Simulation summary

CuMgO2 in Pmma by r²SCAN linear response → energy width of the spin-wave dispersion from a linear-response (LR) calculation 381 meV, paramagnetic Curie temperature θp from linear-response theory -181 K, spin-wave velocity vsw from linear-response theory 150.5 km s⁻¹
LaFeN2 in I-42d by r²SCAN linear response → energy width of the spin-wave dispersion from a linear-response (LR) calculation 192 meV, paramagnetic Curie temperature θp from linear-response theory -1618 K, spin-wave velocity vsw from linear-response theory 57.9 km s⁻¹
PdRuF6 in R-3 by r²SCAN linear response → energy width of the spin-wave dispersion from a linear-response (LR) calculation 103 meV, spin-wave velocity vsw from linear-response theory 22.3 km s⁻¹
LiRuO3 in R3c by r²SCAN linear response → energy width of the spin-wave dispersion from a linear-response (LR) calculation 151 meV, paramagnetic Curie temperature θp from linear-response theory -757 K, spin-wave velocity vsw from linear-response theory 47.3 km s⁻¹
cubic perovskite RbPdF3 by r²SCAN linear response → energy width of the spin-wave dispersion from a linear-response (LR) calculation 369 meV, paramagnetic Curie temperature θp from linear-response theory -1010 K, spin-wave velocity vsw from linear-response theory 139.8 km s⁻¹
K2CuFeF6 in Fm-3m, transition: Néel by r²SCAN linear response → energy width of the spin-wave dispersion from a linear-response (LR) calculation 7 meV, spin-wave velocity vsw from linear-response theory 3.2 km s⁻¹
CsFeF4 in P4/nmm by r²SCAN linear response → energy width of the spin-wave dispersion from a linear-response (LR) calculation 49 meV, paramagnetic Curie temperature θp from linear-response theory -428 K, spin-wave velocity vsw from linear-response theory 20.6 km s⁻¹; vs observed: CsFeF4 (α): Curie-Weiss temperature -390 K (high-temperature fit)
FeAuF6 in I4/m by r²SCAN linear response → energy width of the spin-wave dispersion from a linear-response (LR) calculation 373 meV, paramagnetic Curie temperature θp from linear-response theory -489 K, spin-wave stiffness D from linear response 1128 meV Å², mean-field Curie temperature from linear-response theory 992 K
MnCuP in P4/nmm by r²SCAN linear response → energy width of the spin-wave dispersion from a linear-response (LR) calculation 208 meV, paramagnetic Curie temperature θp from linear-response theory -1108 K
Rb3Pd2PtF9 in P-3m1 by r²SCAN linear response → energy width of the spin-wave dispersion from a linear-response (LR) calculation 426 meV, paramagnetic Curie temperature θp from linear-response theory -1017 K, spin-wave velocity vsw from linear-response theory 150.0 km s⁻¹
K3Ni2Cl2F5 in I4/mmm by r²SCAN linear response → energy width of the spin-wave dispersion from a linear-response (LR) calculation 82 meV, paramagnetic Curie temperature θp from linear-response theory -310 K, spin-wave velocity vsw from linear-response theory 32.7 km s⁻¹, mean-field T_N from linear-response exchange constants 304 K
VReF6 in P4/mmm by r²SCAN linear response → energy width of the spin-wave dispersion from a linear-response (LR) calculation 138 meV, paramagnetic Curie temperature θp from linear-response theory -422 K, spin-wave velocity vsw from linear-response theory 46.4 km s⁻¹
Sr2FeO4 in I4/mmm, transition: Curie by r²SCAN linear response → energy width of the spin-wave dispersion from a linear-response (LR) calculation 313 meV
orthorhombic La2CoO4 by r²SCAN linear response → energy width of the spin-wave dispersion from a linear-response (LR) calculation 64 meV, paramagnetic Curie temperature θp from linear-response theory -246 K, spin-wave velocity vsw from linear-response theory 27.5 km s⁻¹
LiNbO3-type lead nickelate by r²SCAN linear response → energy width of the spin-wave dispersion from a linear-response (LR) calculation 99 meV, paramagnetic Curie temperature θp from linear-response theory -346 K, spin-wave velocity vsw from linear-response theory 34.9 km s⁻¹
CuZnO2 in Pmma by r²SCAN linear response → energy width of the spin-wave dispersion from a linear-response (LR) calculation 404 meV, paramagnetic Curie temperature θp from linear-response theory -235 K, spin-wave velocity vsw from linear-response theory 170.9 km s⁻¹